Calculated properties

Formula & System & Functional & Remark & Result \\
\hline
Rh(001)/B-type pentoxide-structured Ta₂O₅(111) & - & r2SCAN+rVV10 & - & interfacial spacing d 1.54 Å \\
P63mc CdS(10-10) on F-43m AlSb(110) & - & r2SCAN+rVV10 & - & work of interfacial separation 0.54 J/m^2; shortest nearest-neighbour distance across the interface 2.34 Å; interfacial dipole 0.35 eV \\
Sn(100) deposited on Li(110) & - & r2SCAN+rVV10 & - & work of interfacial separation 1.61 J/m^2; shortest nearest-neighbour distance across the interface 2.76 Å; work function difference (Sn minus Li) 0.90 eV \\
Mo0.25W0.75S2 on In2Se3-oct & - & r2SCAN+rVV10 & - & adhesion energy 15.72 meV/Å^2; vdW gap width 3.411 Å; interfacial dipole -0.131 eV \\
Cl_i at the TiGe₂(010)/Ge(001) interface & 2D concentration of 1.24×10¹⁴ atoms per cm² & DFT-r2SCAN & another sort of site lies lower; the contact is strongly strained; an idealized interface; this method failed its lab check & ΔE (main interface site → interstitial site in Ge interior) 3.16 eV; ΔE vs. main interface site (Ge site, TiGe₂ atomic layer 1) -0.15 eV; energy change on moving from the main interface site to an interstitial site in the interface 0.00 eV; interstitial energy in the TiGe₂ interior with respect to the main interface site 3.71 eV; energy at the Ge site in bulk TiGe₂ relative to the main interface site 1.62 eV \\
P-421m BaSe3(100) on P63/mmc CaIn2P2(0001) & - & r2SCAN+rVV10 with HSE06 band edges & - & Ev(BaSe₃) - Ev(CaIn₂P₂) -1.72 eV; Ec(BaSe₃) - Ec(CaIn₂P₂) -1.00 eV \\
P21/c MoO2(10-1) on Cmce BaSiN2(010) & - & r2SCAN+rVV10 & - & shortest nearest-neighbour distance across the interface 2.79 Å; interfacial dipole 4.22 eV \\
Dy on In2AsP(110) & - & DFT-r2SCAN & - & interface energy per unit area -3.84 J/m^2 \\
ZrSi₂(010) deposited on MgCN₂(011̄2) & - & r2SCAN+rVV10 & this method failed a lab check: work of separation & work of interfacial separation 1.03 J/m^2 \\
GaSb(110) covered by Ru & - & DFT-r2SCAN & - & interface energy per unit area 1.01 J/m^2 \\
LuIr₂(100) deposited on Sb₂S₃(100) & - & r2SCAN+rVV10 & - & shortest nearest-neighbour distance across the interface 2.25 Å; interfacial dipole -1.77 eV \\
crystalline Al₃Mo/amorphous ZrO₂, with 4.5 interfacial O atoms per nm² & - & DFT-r2SCAN & a learned potential made the glass & Φm,vac (separated metal slab) 4.504 eV; ideal work of separation with unrelaxed surfaces 3.170 J/m^2 \\